{"formula": "La5Ir2Ge5", "sg": "#12", "xc": "r²SCAN", "unscreened plasma energy of the conduction electrons [eV]": 2.37, "smallest principal value of unscreened ħω_p [eV]": 1.81, "lowest plasmon energy [eV]": 13.72, "solar-weighted absorptance of an optically thick sample [%]": 47, "T_lum (film thickness 10 nm) [%]": 32, "width of the photon-energy range with hyperbolic dispersion [eV]": 0.00}
{"formula": "Ca3Ni2Cu2P4", "sg": "#164", "xc": "r²SCAN", "unscreened plasma energy of the conduction electrons [eV]": 3.44, "smallest principal value of unscreened ħω_p [eV]": 0.38, "lowest plasmon energy [eV]": 16.24, "solar-weighted absorptance of an optically thick sample [%]": 56, "T_lum (film thickness 10 nm) [%]": 44, "width of the photon-energy range with hyperbolic dispersion [eV]": 0.51}
{"formula": "Pt4BiP", "sg": "#12", "xc": "r²SCAN", "unscreened plasma energy of the conduction electrons [eV]": 3.18, "smallest principal value of unscreened ħω_p [eV]": 2.75, "lowest plasmon energy [eV]": 17.25, "solar-weighted absorptance of an optically thick sample [%]": 42, "T_lum (film thickness 10 nm) [%]": 20, "width of the photon-energy range with hyperbolic dispersion [eV]": 0.00}
{"formula": "NbRuRhPd", "sg": "#47", "xc": "r²SCAN", "unscreened plasma energy of the conduction electrons [eV]": 5.49, "smallest principal value of unscreened ħω_p [eV]": 4.91, "lowest plasmon energy [eV]": 9.52, "Q_LSP (−ε′/ε″) at 633 nm": 0.05, "solar-weighted absorptance of an optically thick sample [%]": 34, "T_lum (film thickness 10 nm) [%]": 8}
{"formula": "InZr2S4", "sg": "#10", "xc": "r2SCAN+rVV10", "unscreened plasma energy of the conduction electrons [eV]": 2.84, "smallest principal value of unscreened ħω_p [eV]": 1.47, "lowest plasmon energy [eV]": 1.13, "above-plasmon transparency window width [eV]": 0.16, "solar-weighted absorptance of an optically thick sample [%]": 69, "T_lum (film thickness 10 nm) [%]": 57}
{"formula": "Fe4CoAl", "sg": "P4/mmm", "xc": "r²SCAN", "unscreened plasma energy of the conduction electrons [eV]": 5.30, "lowest plasmon energy [eV]": 16.89, "Q_LSP (−ε′/ε″) at 633 nm": 0.15, "solar-weighted absorptance of an optically thick sample [%]": 38, "T_lum (film thickness 10 nm) [%]": 25, "width of the photon-energy range with hyperbolic dispersion [eV]": 0.00}
{"formula": "HfRuPtAl", "sg": "#119", "xc": "r²SCAN", "unscreened plasma energy of the conduction electrons [eV]": 4.94, "smallest principal value of unscreened ħω_p [eV]": 1.03, "lowest plasmon energy [eV]": 19.33, "solar-weighted absorptance of an optically thick sample [%]": 44, "T_lum (film thickness 10 nm) [%]": 22, "width of the photon-energy range with hyperbolic dispersion [eV]": 1.55}
{"formula": "Nd5Ge3C", "sg": "#193", "xc": "r²SCAN", "unscreened plasma energy of the conduction electrons [eV]": 1.63, "smallest principal value of unscreened ħω_p [eV]": 0.98, "lowest plasmon energy [eV]": 14.01, "solar-weighted absorptance of an optically thick sample [%]": 54, "T_lum (film thickness 10 nm) [%]": 30, "width of the photon-energy range with hyperbolic dispersion [eV]": 0.00}
{"formula": "Lu5Ge3C", "sg": "#193", "xc": "r²SCAN", "unscreened plasma energy of the conduction electrons [eV]": 2.25, "smallest principal value of unscreened ħω_p [eV]": 1.41, "lowest plasmon energy [eV]": 15.99, "solar-weighted absorptance of an optically thick sample [%]": 52, "T_lum (film thickness 10 nm) [%]": 30, "width of the photon-energy range with hyperbolic dispersion [eV]": 0.00}
{"formula": "HfCoRhAl", "sg": "F-43m", "xc": "r²SCAN", "unscreened plasma energy of the conduction electrons [eV]": 3.58, "lowest plasmon energy [eV]": 16.30, "solar-weighted absorptance of an optically thick sample [%]": 53, "T_lum (film thickness 10 nm) [%]": 26, "interband ε2 averaged over 800–2500 nm": 19}
{"formula": "BaInSn3", "sg": "#63", "xc": "r²SCAN", "unscreened plasma energy of the conduction electrons [eV]": 5.04, "smallest principal value of unscreened ħω_p [eV]": 1.50, "lowest plasmon energy [eV]": 10.99, "solar-weighted absorptance of an optically thick sample [%]": 37, "T_lum (film thickness 10 nm) [%]": 19, "width of the photon-energy range with hyperbolic dispersion [eV]": 0.62}
{"formula": "Ir2PdZn9", "sg": "P4/mmm", "xc": "r²SCAN", "unscreened plasma energy of the conduction electrons [eV]": 5.80, "smallest principal value of unscreened ħω_p [eV]": 4.86, "lowest plasmon energy [eV]": 14.91, "Q_LSP (−ε′/ε″) at 633 nm": 1.3, "solar-weighted absorptance of an optically thick sample [%]": 29, "T_lum (film thickness 10 nm) [%]": 44}
{"formula": "LiYbPd2Sn4", "sg": "#38", "xc": "r²SCAN", "unscreened plasma energy of the conduction electrons [eV]": 4.31, "smallest principal value of unscreened ħω_p [eV]": 4.10, "lowest plasmon energy [eV]": 13.33, "Q_LSP (−ε′/ε″) at 633 nm": 0.02, "solar-weighted absorptance of an optically thick sample [%]": 40, "T_lum (film thickness 10 nm) [%]": 25}
{"formula": "Sr2Rh4Sb3", "sg": "#64", "xc": "r²SCAN", "unscreened plasma energy of the conduction electrons [eV]": 3.00, "smallest principal value of unscreened ħω_p [eV]": 2.49, "lowest plasmon energy [eV]": 14.15, "Q_LSP (−ε′/ε″) at 633 nm": 0.05, "solar-weighted absorptance of an optically thick sample [%]": 44, "T_lum (film thickness 10 nm) [%]": 33}
{"formula": "Ti6FeCo", "sg": "I4/mmm", "xc": "r²SCAN", "unscreened plasma energy of the conduction electrons [eV]": 3.82, "smallest principal value of unscreened ħω_p [eV]": 2.97, "lowest plasmon energy [eV]": 16.44, "solar-weighted absorptance of an optically thick sample [%]": 42, "T_lum (film thickness 10 nm) [%]": 20, "width of the photon-energy range with hyperbolic dispersion [eV]": 0.00}
{"formula": "La15Mg4Al", "sg": "#123", "xc": "r²SCAN", "unscreened plasma energy of the conduction electrons [eV]": 2.34, "smallest principal value of unscreened ħω_p [eV]": 2.15, "lowest plasmon energy [eV]": 10.09, "Q_LSP (−ε′/ε″) at 633 nm": 0.57, "solar-weighted absorptance of an optically thick sample [%]": 29, "T_lum (film thickness 10 nm) [%]": 19}